Calculated properties

r2SCAN run on TiO2 (space group I4/mmm, no. 139), temperature: 300 finished: largest principal value of the r2SCAN BTE lattice thermal conductivity tensor at 300 K = 7.24 W/m-K, average lattice thermal conductivity κ_L at 300 K without isotope scattering (Boltzmann transport equation, r2SCAN) = 5.46 W/m-K, four-phonon contribution to the total scattering rate of heat-carrying phonons at 300 K (BTE, r2SCAN) = 16 %, κ-weighted median phonon MFP (r2SCAN, BTE, 300 K) = 19.9 nm
r2SCAN+rVV10 run on HfCu2Tl2Te4 (space group C222, no. 21), temperature: 300 finished: largest principal value of the r2SCAN BTE lattice thermal conductivity tensor at 300 K = 0.38 W/m-K, lattice contribution to the thermal conductivity along the least conducting axis at 300 K, calculated by solving the BTE with the r²SCAN functional = 0.22 W/m-K, κ_ph anisotropy ratio (max/min, 300 K, r2SCAN-BTE) = 1.75, average lattice thermal conductivity κ_L at 300 K without isotope scattering (Boltzmann transport equation, r2SCAN) = 0.32 W/m-K, r2SCAN Boltzmann-equation mean phonon linewidth relative to frequency at 300 K = 7.2 %, off-diagonal fraction κ_OD/κ_L at 300 K (BTE, r2SCAN) = 26 %
r2SCAN run on MoSrO4 (space group I41/amd, no. 141), temperature: 300 finished: largest principal value of the r2SCAN BTE lattice thermal conductivity tensor at 300 K = 4.32 W/m-K, lattice contribution to the thermal conductivity along the least conducting axis at 300 K, calculated by solving the BTE with the r²SCAN functional = 3.07 W/m-K, κ_ph anisotropy ratio (max/min, 300 K, r2SCAN-BTE) = 1.41, average lattice thermal conductivity κ_L at 300 K without isotope scattering (Boltzmann transport equation, r2SCAN) = 3.51 W/m-K, r2SCAN Boltzmann-equation mean phonon linewidth relative to frequency at 300 K = 3.8 %, off-diagonal fraction κ_OD/κ_L at 300 K (BTE, r2SCAN) = 9 %
r2SCAN+rVV10 run on InK3P2 (space group Ibam, no. 72), temperature: 300 finished: largest principal value of the r2SCAN BTE lattice thermal conductivity tensor at 300 K = 1.28 W/m-K, lattice contribution to the thermal conductivity along the least conducting axis at 300 K, calculated by solving the BTE with the r²SCAN functional = 1.04 W/m-K, κ_ph anisotropy ratio (max/min, 300 K, r2SCAN-BTE) = 1.23, average lattice thermal conductivity κ_L at 300 K without isotope scattering (Boltzmann transport equation, r2SCAN) = 1.14 W/m-K, average frequency-normalised phonon broadening at 300 K from r2SCAN including dispersion interactions = 3.8 %, off-diagonal share of the phonon thermal conductivity at 300 K (r2SCAN including dispersion interactions) = 14 %
r2SCAN run on InRbBr2F2 (space group P4/mmm, no. 123), temperature: 300 finished: largest principal value of the r2SCAN BTE lattice thermal conductivity tensor at 300 K = 1.68 W/m-K, lattice contribution to the thermal conductivity along the least conducting axis at 300 K, calculated by solving the BTE with the r²SCAN functional = 1.07 W/m-K, κ_ph anisotropy ratio (max/min, 300 K, r2SCAN-BTE) = 1.57, average lattice thermal conductivity κ_L at 300 K without isotope scattering (Boltzmann transport equation, r2SCAN) = 1.48 W/m-K, average frequency-normalised phonon broadening at 300 K at the r2SCAN level = 5.7 %, wave-like tunneling fraction of the lattice thermal conductivity at 300 K calculated with r2SCAN = 14 %
r2SCAN+rVV10 run on hexagonal BaBr2 (space group P-62m), temperature: 300 finished: largest principal value of the r2SCAN BTE lattice thermal conductivity tensor at 300 K = 0.71 W/m-K, average lattice thermal conductivity κ_L at 300 K without isotope scattering (Boltzmann transport equation, r2SCAN) = 0.60 W/m-K, four-phonon contribution to the total scattering rate of heat-carrying phonons at 300 K (BTE, r2SCAN) = 17 %, κ-weighted median phonon MFP (r2SCAN, BTE, 300 K) = 4.6 nm
r2SCAN run on ordered Ba0.25Sr0.75Cu2O4 (space group Cmmm, no. 65), temperature: 300 finished: largest principal value of the r2SCAN BTE lattice thermal conductivity tensor at 300 K = 26.25 W/m-K, average lattice thermal conductivity κ_L at 300 K without isotope scattering (Boltzmann transport equation, r2SCAN) = 10.92 W/m-K, four-phonon contribution to the total scattering rate of heat-carrying phonons at 300 K (BTE, r2SCAN) = 11 %, κ-weighted median phonon MFP (r2SCAN, BTE, 300 K) = 14.5 nm
r2SCAN run on In3BiY2O9 (space group P63cm, no. 185), temperature: 300 finished: largest principal value of the r2SCAN BTE lattice thermal conductivity tensor at 300 K = 6.68 W/m-K, average lattice thermal conductivity κ_L at 300 K without isotope scattering (Boltzmann transport equation, r2SCAN) = 6.64 W/m-K, four-phonon contribution to the total scattering rate of heat-carrying phonons at 300 K (BTE, r2SCAN) = 7 %, κ-weighted median phonon MFP (r2SCAN, BTE, 300 K) = 92.7 nm
r2SCAN run on Y2Th5O13 (space group R3m) finished: largest principal value of the r2SCAN BTE lattice thermal conductivity tensor at 300 K = 4.56 W/m-K, κ-weighted median phonon MFP (r2SCAN, BTE, 300 K) = 8.7 nm, average lattice thermal conductivity κ_L at 300 K without isotope scattering (Boltzmann transport equation, r2SCAN) = 3.76 W/m-K, four-phonon contribution to the total scattering rate of heat-carrying phonons at 300 K (BTE, r2SCAN) = 13 %
r2SCAN run on Sn2ZrO6 (space group Cmmm, no. 65), temperature: 300, grain: 20 finished: largest principal value of the r2SCAN BTE lattice thermal conductivity tensor at 300 K = 33.24 W/m-K, average lattice thermal conductivity κ_L at 300 K without isotope scattering (Boltzmann transport equation, r2SCAN) = 25.71 W/m-K, four-phonon contribution to the total scattering rate of heat-carrying phonons at 300 K (BTE, r2SCAN) = 5 %, κ-weighted median phonon MFP (r2SCAN, BTE, 300 K) = 56.3 nm
r2SCAN run on Hf2AgNa3O6 (space group C2/m, no. 12), temperature: 300 finished: largest principal value of the r2SCAN BTE lattice thermal conductivity tensor at 300 K = 2.40 W/m-K, lattice contribution to the thermal conductivity along the least conducting axis at 300 K, calculated by solving the BTE with the r²SCAN functional = 1.46 W/m-K, κ_ph anisotropy ratio (max/min, 300 K, r2SCAN-BTE) = 1.64, average lattice thermal conductivity κ_L at 300 K without isotope scattering (Boltzmann transport equation, r2SCAN) = 2.04 W/m-K, average frequency-normalised phonon broadening at 300 K at the r2SCAN level = 4.4 %, off-diagonal fraction κ_OD/κ_L at 300 K (BTE, r2SCAN) = 18 %
r2SCAN run on HoThSbO2 (space group I4mm), temperature: 300 finished: largest principal value of the r2SCAN BTE lattice thermal conductivity tensor at 300 K = 7.48 W/m-K, average lattice thermal conductivity κ_L at 300 K without isotope scattering (Boltzmann transport equation, r2SCAN) = 6.17 W/m-K, four-phonon contribution to the total scattering rate of heat-carrying phonons at 300 K (BTE, r2SCAN) = 8 %, κ-weighted median phonon MFP (r2SCAN, BTE, 300 K) = 19.6 nm
r2SCAN run on Bi2LaO4I (space group P4/mmm, no. 123), temperature: 300 finished: largest principal value of the r2SCAN BTE lattice thermal conductivity tensor at 300 K = 6.73 W/m-K, lattice contribution to the thermal conductivity along the least conducting axis at 300 K, calculated by solving the BTE with the r²SCAN functional = 1.25 W/m-K, κ_ph anisotropy ratio (max/min, 300 K, r2SCAN-BTE) = 5.40, average lattice thermal conductivity κ_L at 300 K without isotope scattering (Boltzmann transport equation, r2SCAN) = 4.90 W/m-K, average frequency-normalised phonon broadening at 300 K at the r2SCAN level = 3.5 %, wave-like tunneling fraction of the lattice thermal conductivity at 300 K calculated with r2SCAN = 4 %
r2SCAN run on Al2BaGe2O8 (space group R-3, no. 148), temperature: 300 finished: largest principal value of the r2SCAN BTE lattice thermal conductivity tensor at 300 K = 4.96 W/m-K, average lattice thermal conductivity κ_L at 300 K without isotope scattering (Boltzmann transport equation, r2SCAN) = 3.91 W/m-K, four-phonon contribution to the total scattering rate of heat-carrying phonons at 300 K (BTE, r2SCAN) = 11 %, κ-weighted median phonon MFP (r2SCAN, BTE, 300 K) = 6.9 nm
r2SCAN run on NaTaB2O6 (space group R-3, no. 148), temperature: 300 finished: largest principal value of the r2SCAN BTE lattice thermal conductivity tensor at 300 K = 8.32 W/m-K, average lattice thermal conductivity κ_L at 300 K without isotope scattering (Boltzmann transport equation, r2SCAN) = 6.34 W/m-K, four-phonon contribution to the total scattering rate of heat-carrying phonons at 300 K (BTE, r2SCAN) = 11 %, κ-weighted median phonon MFP (r2SCAN, BTE, 300 K) = 26.1 nm
r2SCAN run on Pd2La2O5 (space group P42/m, no. 84) finished: largest principal value of the r2SCAN BTE lattice thermal conductivity tensor at 300 K = 10.40 W/m-K, κ-weighted median phonon MFP (r2SCAN, BTE, 300 K) = 78.3 nm, average lattice thermal conductivity κ_L at 300 K without isotope scattering (Boltzmann transport equation, r2SCAN) = 8.55 W/m-K, four-phonon contribution to the total scattering rate of heat-carrying phonons at 300 K (BTE, r2SCAN) = 4 %
r2SCAN run on CoCuO2 delafossite, temperature: 300, grain: 20 finished: largest principal value of the r2SCAN BTE lattice thermal conductivity tensor at 300 K = 110.12 W/m-K, lattice contribution to the thermal conductivity along the least conducting axis at 300 K, calculated by solving the BTE with the r²SCAN functional = 109.27 W/m-K, κ_ph anisotropy ratio (max/min, 300 K, r2SCAN-BTE) = 1.01, average lattice thermal conductivity κ_L at 300 K without isotope scattering (Boltzmann transport equation, r2SCAN) = 112.21 W/m-K, r2SCAN Boltzmann-equation mean phonon linewidth relative to frequency at 300 K = 1.2 %, off-diagonal fraction κ_OD/κ_L at 300 K (BTE, r2SCAN) = 0.0 %
r2SCAN run on K5Na5Ga2O8 (space group Pmc21), temperature: 300 finished: largest principal value of the r2SCAN BTE lattice thermal conductivity tensor at 300 K = 1.05 W/m-K, average lattice thermal conductivity κ_L at 300 K without isotope scattering (Boltzmann transport equation, r2SCAN) = 0.95 W/m-K, four-phonon contribution to the total scattering rate of heat-carrying phonons at 300 K (BTE, r2SCAN) = 17 %, κ-weighted median phonon MFP (r2SCAN, BTE, 300 K) = 2.0 nm
r2SCAN run on LaPaN2Se (space group Amm2), temperature: 300 finished: largest principal value of the r2SCAN BTE lattice thermal conductivity tensor at 300 K = 14.81 W/m-K, lattice contribution to the thermal conductivity along the least conducting axis at 300 K, calculated by solving the BTE with the r²SCAN functional = 4.01 W/m-K, κ_ph anisotropy ratio (max/min, 300 K, r2SCAN-BTE) = 3.70, average lattice thermal conductivity κ_L at 300 K without isotope scattering (Boltzmann transport equation, r2SCAN) = 10.57 W/m-K, r2SCAN Boltzmann-equation mean phonon linewidth relative to frequency at 300 K = 1.1 %, off-diagonal fraction κ_OD/κ_L at 300 K (BTE, r2SCAN) = 1 %
r2SCAN run on Tl2Cu2HfS4 (space group C2/m), temperature: 300 finished: largest principal value of the r2SCAN BTE lattice thermal conductivity tensor at 300 K = 1.33 W/m-K, lattice contribution to the thermal conductivity along the least conducting axis at 300 K, calculated by solving the BTE with the r²SCAN functional = 0.44 W/m-K, κ_ph anisotropy ratio (max/min, 300 K, r2SCAN-BTE) = 3.03, average lattice thermal conductivity κ_L at 300 K without isotope scattering (Boltzmann transport equation, r2SCAN) = 0.87 W/m-K, average frequency-normalised phonon broadening at 300 K at the r2SCAN level = 5.7 %, wave-like tunneling fraction of the lattice thermal conductivity at 300 K calculated with r2SCAN = 20 %
r2SCAN run on InAl3(BO3)4 (space group R32), temperature: 300 finished: largest principal value of the r2SCAN BTE lattice thermal conductivity tensor at 300 K = 10.61 W/m-K, average lattice thermal conductivity κ_L at 300 K without isotope scattering (Boltzmann transport equation, r2SCAN) = 9.95 W/m-K, four-phonon contribution to the total scattering rate of heat-carrying phonons at 300 K (BTE, r2SCAN) = 4 %, κ-weighted median phonon MFP (r2SCAN, BTE, 300 K) = 25.8 nm, lattice thermal conductivity κ_a at 300 K from r2SCAN BTE calculations = 9.53 W/m-K, lattice thermal cond. κ_latt ∥ b (T = 300 K, r2SCAN, Boltzmann eq.) = 9.53 W/m-K
r2SCAN run on CaCo2PtO6 (space group Cmcm), temperature: 300 finished: largest principal value of the r2SCAN BTE lattice thermal conductivity tensor at 300 K = 37.41 W/m-K, lowest directional κ_L at 300 K (r2SCAN) = 6.18 W/m-K, r2SCAN anisotropy ratio (max/min) of the lattice thermal conductivity κ_L at 300 K = 6.1, average lattice thermal conductivity κ_L at 300 K without isotope scattering (Boltzmann transport equation, r2SCAN) = 24.94 W/m-K, average frequency-normalised phonon broadening at 300 K at the r2SCAN level = 0.6 %, four-phonon contribution to the total scattering rate of heat-carrying phonons at 300 K (BTE, r2SCAN) = 5 %
r2SCAN run on HfLi2F6 (space group P-31m, no. 162) finished: largest principal value of the r2SCAN BTE lattice thermal conductivity tensor at 300 K = 3.79 W/m-K, κ-weighted median phonon MFP (r2SCAN, BTE, 300 K) = 9.1 nm, average lattice thermal conductivity κ_L at 300 K without isotope scattering (Boltzmann transport equation, r2SCAN) = 3.32 W/m-K, four-phonon contribution to the total scattering rate of heat-carrying phonons at 300 K (BTE, r2SCAN) = 10 %
r2SCAN+rVV10 run on Ac2Br5Cl (space group Amm2), temperature: 300 finished: largest principal value of the r2SCAN BTE lattice thermal conductivity tensor at 300 K = 1.67 W/m-K, lattice contribution to the thermal conductivity along the least conducting axis at 300 K, calculated by solving the BTE with the r²SCAN functional = 0.52 W/m-K, κ_ph anisotropy ratio (max/min, 300 K, r2SCAN-BTE) = 3.18, average lattice thermal conductivity κ_L at 300 K without isotope scattering (Boltzmann transport equation, r2SCAN) = 1.28 W/m-K, r2SCAN Boltzmann-equation mean phonon linewidth relative to frequency at 300 K = 2.8 %, off-diagonal fraction κ_OD/κ_L at 300 K (BTE, r2SCAN) = 8 %